First-principles data

[r2SCAN] PtSi (space group Pnma), free-standing 0.84 nm thick (100) film, 12 atomic layers, both faces Si-terminated and cut 0.96 Å above the next Pt layer, 300 K, current along [010] (remark: not checked against measurements): ballistic conductance per width (Fermi level shifted by -0.2 eV) = 6.07 G₀/nm, ballistic conductance per width (Fermi level shifted by -0.1 eV) = 5.90 G₀/nm, ballistic conductance per width (Fermi level shifted by +0.1 eV) = 5.34 G₀/nm, ballistic conductance per width (Fermi level shifted by +0.2 eV) = 4.79 G₀/nm
[r2SCAN] Mo (space group Im-3m), unsupported (111) film with a thickness of 0.73 nm, made, slab of 8 atomic layers, ordered H adlayer (5.8 atoms/nm²) on the top surface, 300 K, transport along [1-21] (remark: not checked against measurements): ballistic conductance per width = 4.96 G₀/nm, ballistic conductance per cross-sectional area = 0.527 ×10¹⁵ S/m², ratio to the bulk's ballistic conductance per area = 0.442, ratio to the bulk's conductivity (at the same constant relaxation time) = 0.138, ratio to the clean film's ballistic conductance (along the same crystal direction) = 0.683
[PBEsol on rescaled r²SCAN geometries] TiAl3 (space group I4/mmm), unsupported (112) film with a thickness of 0.46 nm, made, D022 structure, 2 atomic layers, 300 K, current along [11-1] (remark: not checked against measurements; functionals differ widely on its moments): ballistic conductance per width (Fermi level shifted by -0.2 eV) = 2.92 G₀/nm, ballistic conductance per width (Fermi level shifted by -0.1 eV) = 2.36 G₀/nm, ballistic conductance per width (Fermi level shifted by +0.1 eV) = 2.86 G₀/nm, ballistic conductance per width (Fermi level shifted by +0.2 eV) = 3.16 G₀/nm
[RPBE on rescaled r²SCAN geometries] CoSi2 (space group Fm-3m), free-standing 0.61 nm thick (111) film, 6 atomic layers, both faces Si-terminated and cut 0.77 Å above the next Co layer, with 8.2 F atoms/nm² adsorbed in an ordered layer on the top face, 300 K, current along [10-1] (remark: not checked against measurements): ballistic conductance per width (Fermi level shifted by -0.2 eV) = 5.78 G₀/nm, ballistic conductance per width (Fermi level shifted by -0.1 eV) = 5.02 G₀/nm, ballistic conductance per width (Fermi level shifted by +0.1 eV) = 4.64 G₀/nm, ballistic conductance per width (Fermi level shifted by +0.2 eV) = 4.90 G₀/nm
[r2SCAN] AlRu (space group Pm-3m), unsupported (100) film with a thickness of 0.75 nm, made, 5 atomic layers, Al-terminated on both sides, T = 300 K, transport along [010] (remark: not checked against measurements): ballistic conductance per width (Fermi level shifted by -0.2 eV) = 5.81 G₀/nm, ballistic conductance per width (Fermi level shifted by -0.1 eV) = 5.10 G₀/nm, ballistic conductance per width (Fermi level shifted by +0.1 eV) = 4.57 G₀/nm, ballistic conductance per width (Fermi level shifted by +0.2 eV) = 4.40 G₀/nm
[r2SCAN] NiSi2 (space group Fm-3m), free-standing 0.38 nm thick (110) film, 2 atomic layers, 300 K, current along [001] (remark: not checked against measurements): ballistic conductance per width (Fermi level shifted by -0.2 eV) = 2.48 G₀/nm, ballistic conductance per width (Fermi level shifted by -0.1 eV) = 2.58 G₀/nm, ballistic conductance per width (Fermi level shifted by +0.1 eV) = 3.92 G₀/nm, ballistic conductance per width (Fermi level shifted by +0.2 eV) = 4.48 G₀/nm
[RPBE on rescaled r²SCAN geometries] CuAl2 (space group I4/mcm), free-standing 0.8 nm thick (100) film, 8 atomic layers, both faces Al-terminated and cut 1.09 Å above the next Al layer, 300 K, current along [010] (remark: not checked against measurements): ballistic conductance per width (Fermi level shifted by -0.2 eV) = 8.14 G₀/nm, ballistic conductance per width (Fermi level shifted by -0.1 eV) = 7.82 G₀/nm, ballistic conductance per width (Fermi level shifted by +0.1 eV) = 7.50 G₀/nm, ballistic conductance per width (Fermi level shifted by +0.2 eV) = 7.84 G₀/nm
[PBEsol + non-self-consistent spin-orbit coupling] Pt (space group Fm-3m), free-standing 1.18 nm thick (100) film, 6 atomic layers, 300 K, current along [001] (remark: not checked against measurements): ballistic conductance per width (Fermi level shifted by -0.2 eV) = 21.9 G₀/nm, ballistic conductance per width (Fermi level shifted by -0.1 eV) = 21.2 G₀/nm, ballistic conductance per width (Fermi level shifted by +0.1 eV) = 18.1 G₀/nm, ballistic conductance per width (Fermi level shifted by +0.2 eV) = 17.4 G₀/nm
[PBEsol on rescaled r²SCAN geometries] Rh (space group Fm-3m), unsupported (100) film with a thickness of 0.76 nm, made, slab of 4 atomic layers, ordered O adlayer (6.9 atoms/nm²) on the top surface, 300 K, transport along [011] (remark: not checked against measurements): ballistic conductance per width (Fermi level shifted by -0.2 eV) = 13.5 G₀/nm, ballistic conductance per width (Fermi level shifted by -0.1 eV) = 12.3 G₀/nm, ballistic conductance per width (Fermi level shifted by +0.1 eV) = 13.9 G₀/nm, ballistic conductance per width (Fermi level shifted by +0.2 eV) = 12.4 G₀/nm
[RPBE on rescaled r²SCAN geometries] CoSi (space group P213), free-standing 1.31 nm thick (100) film, 24 atomic layers, both faces Co/Si-terminated and cut 0.87 Å above the next Co/Si layer, 300 K, current along the more conductive in-plane <100> axis (remark: not checked against measurements; functionals differ widely on its moments): ballistic conductance per width = 4.32 G₀/nm, ballistic conductance per cross-sectional area = 0.250 ×10¹⁵ S/m², ratio to the bulk's ballistic conductance per area = 3.32, ratio to the bulk's conductivity (at the same constant relaxation time) = 2.78, share of the ballistic conductance in the better-conducting spin channel = 51 %
[r2SCAN] MoP (space group P-6m2), free-standing 0.56 nm thick (10-10) film, 4 atomic layers, unlike faces with the top one P-terminated, 300 K, current along [0001] (remark: not checked against measurements): ballistic conductance per width (Fermi level shifted by -0.2 eV) = 6.75 G₀/nm, ballistic conductance per width (Fermi level shifted by -0.1 eV) = 5.52 G₀/nm, ballistic conductance per width (Fermi level shifted by +0.1 eV) = 4.18 G₀/nm, ballistic conductance per width (Fermi level shifted by +0.2 eV) = 4.60 G₀/nm
[r2SCAN] Al (space group Fm-3m), unsupported (111) film with a thickness of 0.46 nm, made, conduction along [10-1] at 300 K, 2 atomic planes thick (remark: not checked against measurements): ballistic conductance per width = 10.1 G₀/nm, ballistic conductance per cross-sectional area = 1.71 ×10¹⁵ S/m², ratio to the bulk's ballistic conductance per area = 1.24, ratio to the bulk's conductivity (at the same constant relaxation time) = 1.05
[r2SCAN] Au (space group Fm-3m), unsupported (100) film with a thickness of 3.1 nm, made, conduction along [011] at 300 K, 15 atomic planes thick (remark: not checked against measurements): ballistic conductance per width = 35.2 G₀/nm, ballistic conductance per cross-sectional area = 0.882 ×10¹⁵ S/m², ratio to the bulk's ballistic conductance per area = 0.977, ratio to the bulk's conductivity (at the same constant relaxation time) = 0.926
[r2SCAN] WSi2 (space group I4/mmm), free-standing 0.59 nm thick (101) film, 6 atomic layers, both faces Si-terminated and cut 0.99 Å above the next W layer, 300 K, current along [1-1-1] (remark: not checked against measurements): ballistic conductance per width = 5.72 G₀/nm, ballistic conductance per cross-sectional area = 0.745 ×10¹⁵ S/m², ratio to the bulk's ballistic conductance per area = 4.89, ratio to the bulk's conductivity (at the same constant relaxation time) = 2.37
[RPBE on rescaled r²SCAN geometries] TiSi2 (space group Cmcm), unsupported (010) film with a thickness of 0.9 nm, made, atomic layers: 6, termination: Si on Ti (both faces), unrelaxed first interlayer spacing: 1.99 Å, temperature: 300 K, current direction: [100] (remark: not checked against measurements): ballistic conductance per width (Fermi level shifted by -0.2 eV) = 10.9 G₀/nm, ballistic conductance per width (Fermi level shifted by -0.1 eV) = 11.3 G₀/nm, ballistic conductance per width (Fermi level shifted by +0.1 eV) = 8.57 G₀/nm, ballistic conductance per width (Fermi level shifted by +0.2 eV) = 7.66 G₀/nm
[r2SCAN] Ir (space group Fm-3m), unsupported (111) film with a thickness of 4 nm, made, conduction along [1-21] at 300 K, 18 atomic planes thick (remark: not checked against measurements; a lower magnetic state may have been missed): ballistic conductance per width (Fermi level shifted by -0.2 eV) = 86.5 G₀/nm, ballistic conductance per width (Fermi level shifted by -0.1 eV) = 86.9 G₀/nm, ballistic conductance per width (Fermi level shifted by +0.1 eV) = 85.2 G₀/nm, ballistic conductance per width (Fermi level shifted by +0.2 eV) = 86.1 G₀/nm
[RPBE on rescaled r²SCAN geometries] WC (space group P-6m2), unsupported (10-10) film with a thickness of 1.26 nm, made, 10 atomic layers thick, inequivalent surfaces, C termination on top, current in the [1-210] direction at 300 K (remark: not checked against measurements; functionals differ widely on its moments): ballistic conductance per width = 12.1 G₀/nm, ballistic conductance per cross-sectional area = 0.737 ×10¹⁵ S/m², ratio to the bulk's ballistic conductance per area = 2.68, ratio to the bulk's conductivity (at the same constant relaxation time) = 2.78, share of the ballistic conductance in the better-conducting spin channel = 51 %
[PBEsol on rescaled r²SCAN geometries] W (space group Im-3m), free-standing 1.75 nm thick (100) film, 11 atomic layers, 300 K, current along [011] (remark: not checked against measurements): ballistic conductance per width = 16.1 G₀/nm, ballistic conductance per cross-sectional area = 0.720 ×10¹⁵ S/m², ratio to the bulk's ballistic conductance per area = 0.794, ratio to the bulk's conductivity (at the same constant relaxation time) = 0.390
[RPBE on rescaled r²SCAN geometries] TiN (space group Fm-3m), free-standing 0.64 nm thick (100) film, 3 atomic layers, 300 K, current along [001] (remark: not checked against measurements): ballistic conductance per width = 8.73 G₀/nm, ballistic conductance per cross-sectional area = 1.05 ×10¹⁵ S/m², ratio to the bulk's ballistic conductance per area = 0.960, ratio to the bulk's conductivity (at the same constant relaxation time) = 0.923
[r2SCAN] Mo2N (space group I41/amd), unsupported (100) film with a thickness of 0.43 nm, made, conduction along [010] at 300 K, 2 atomic planes thick (remark: not checked against measurements): ballistic conductance per width = 6.68 G₀/nm, ballistic conductance per cross-sectional area = 1.22 ×10¹⁵ S/m², ratio to the bulk's ballistic conductance per area = 1.32, ratio to the bulk's conductivity (at the same constant relaxation time) = 1.19
[RPBE on rescaled r²SCAN geometries] MoSi2 (space group I4/mmm), unsupported (101) film with a thickness of 0.59 nm, made, 6 atomic planes, both sides ending in Si 0.99 Å above the adjacent Mo plane as cut, ordered H overlayer adsorbed on the upper side at 7.4 atoms nm⁻², current in the [1-1-1] direction at 300 K (remark: not checked against measurements): ballistic conductance per width (Fermi level shifted by -0.2 eV) = 2.23 G₀/nm, ballistic conductance per width (Fermi level shifted by -0.1 eV) = 2.56 G₀/nm, ballistic conductance per width (Fermi level shifted by +0.1 eV) = 2.82 G₀/nm, ballistic conductance per width (Fermi level shifted by +0.2 eV) = 2.52 G₀/nm
[r2SCAN] Cu (space group Fm-3m), unsupported (111) film with a thickness of 1.86 nm, made, slab of 9 atomic layers, ordered O adlayer (9 atoms/nm²) on the top surface, 300 K, transport along [10-1] (remark: not checked against measurements; magnetic here, unlike the bulk, perhaps spuriously; functionals differ widely on its moments): ballistic conductance per width (Fermi level shifted by -0.2 eV) = 19.1 G₀/nm, ballistic conductance per width (Fermi level shifted by -0.1 eV) = 19.9 G₀/nm, ballistic conductance per width (Fermi level shifted by +0.1 eV) = 18.9 G₀/nm, ballistic conductance per width (Fermi level shifted by +0.2 eV) = 19.0 G₀/nm
[RPBE on rescaled r²SCAN geometries] AlRh (space group Pm-3m), unsupported (110) film with a thickness of 1.89 nm, made, conduction along [1-10] at 300 K, 9 atomic planes thick (remark: not checked against measurements): ballistic conductance per width = 8.36 G₀/nm, ballistic conductance per cross-sectional area = 0.337 ×10¹⁵ S/m², ratio to the bulk's ballistic conductance per area = 0.804, ratio to the bulk's conductivity (at the same constant relaxation time) = 0.701
[RPBE on rescaled r²SCAN geometries] NiSi (space group Pnma), unsupported (100) film with a thickness of 1.79 nm, made, atomic layers: 28, termination: Si on Ni (both faces), unrelaxed first interlayer spacing: 0.87 Å, temperature: 300 K, current direction: [010] (remark: not checked against measurements): ballistic conductance per width = 12.5 G₀/nm, ballistic conductance per cross-sectional area = 0.531 ×10¹⁵ S/m², ratio to the bulk's ballistic conductance per area = 0.943, ratio to the bulk's conductivity (at the same constant relaxation time) = 0.545